First-principles data

LDA run on ordered In0.75Ga0.25P (#38), As at the P position (next to 2 Ga and 2 In), 1-in-16 doping, with +2.25% equibiaxial strain parallel to (001) (remark: doubtful: it includes the strain energy of another functional's geometry) finished: substitution energy = -0.05 eV
PET-OMAD-S (machine-learned potential) run on MoPt2-type Pt2W, Ta at the W position, substituted fraction x = 1/9 finished: substitution energy = -1.30 eV
RPBE run on MgAg2La, (110) film, about 10 Å thick (on the ordered crystal's own axes), with Pb for the outermost La finished: density of states within about 0.2 eV of the Fermi level = 0.286 states/eV per atom
rev-vdW-DF2 run on ordered W0.25Mo0.75Te2 (#25) (remark: doubtful) finished: electron effective mass = 0.48 m_e
LDA run on 1T-tin diselenide (#164), freestanding sheet, N = 4 layers finished: ionization potential = 5.88 eV
HSE06 run on B2NP (#156) finished: computed band gap = 1.02 eV
PW91 run on Al4Ga4P5As3 (#8), Sn at the P position (site 2 of 5), substituted fraction x = 1/10 (remark: doubtful: the moment doesn't fit the electron count, so bands are partly filled on this k-mesh) finished: net spin moment of the cell = 0.556 μB, largest spin moment on one atom = 0.088 μB
PBE run on ScIn3N4 (P-43m) finished: density = 5.883 g/cm³, mean distance to the nearest neighbour = 2.141 Å, lattice constant a = 5.010 Å, mean distance from Sc to its 4 nearest neighbours = 2.113 Å, mean distance from In to its 4 nearest neighbours = 2.189 Å
PET-OMat-S (machine-learned potential) run on ZrHfN (#31) finished: lowest optical phonon at the zone centre (negative if imaginary) = 53.85 cm⁻¹
PBE run on PtTiSe3Te, freestanding sheet finished: formation energy = -0.67 eV/atom
PBEsol run on Ni6CoMn (#123), neutral antisite Mn on the Ni sublattice (next to 4 Mn and 8 Ni), 32 atoms/cell finished: mean outward shift of the defect site's first shell of neighbours = 0.005 Å, largest shift of a host atom = 0.021 Å
PET-OMat-S (machine-learned potential) run on AgCu2Sn (Pmm2) finished: formation energy = 0.05 eV/atom